Computed values

PBEsol run on InAlAsP [Pmm2, No. 25] finished: volume = 24.0 A^3/atom
PBEsol run on CsRbSn2Cl6 [P4/mmm, No. 123], under 3 GPa pressure finished: a-axis length = 5.325 angstrom, unit cell dimension c = 10.66 angstrom, crystallographic density D_x = 3.674 g/cc, average nearest-neighbor distance ⟨d_NN⟩ = 2.877 angstrom, d_min(Rb–first shell) = 3.724 angstrom, maximum distance from Rb to its first-shell neighbors = 3.765 angstrom
PBE+D3(BJ) run on ordered Ta1.5Nb1.5Br8 [Cm, No. 8], ε_biax = +0.5% in the (001) plane finished: volume = 25.4 A^3/atom
PBEsol run on Ti4CN3 [Cmmm], +1.6% biaxial strain in the (010) plane, other dimensions held finished: average nearest-neighbor distance ⟨d_NN⟩ = 2.112 angstrom, d_min(C–first shell) = 2.102 angstrom, maximum distance from C to its first-shell neighbors = 2.136 angstrom
PBEsol run on NbTa2C3 [P-3m1, No. 164] finished: volume = 11.0 A^3/atom
vdW-DF run on MgCdW2O6 [R3] finished: near-Fermi-level density of states (DOS, window half-width ≈ 0.2 eV) = 0.570 states/eV per atom
PBEsol run on anatase-type SnO2 [I41/amd, No. 141], ε_biax = -4.5% in the (100) plane finished: electron effective mass = 0.25 m0; vs lab value: unstrained SnO2 (P42/mnm): electron mass 0.3 m_e (density-of-states)
PET-OMat-S (machine-learned potential) run on Al6InN7 [R-3m, No. 166] finished: frequency of the lowest Γ-point optical mode (negative values denote imaginary frequencies) = 93.42 cm^-1
PBE run on TiWO5 [I4mm], at 20 GPa finished: calculated bandgap energy = 0.97 eV
PBEsol run on Mg6N2PSb [P4/mmm], -2.4% uniaxial strain along [110] finished: mean transverse strain ε_trans = 0.452 %
PET-MAD-S 1.6 (machine-learned potential) run on HgSTe4 [Pmmn, No. 59], under 1.5 GPa pressure finished: volume = 28.4 A^3/atom
PBE run on Sn4Ge2SeTe5 [P3m1, No. 156] finished: E_form = -0.23 eV atom⁻¹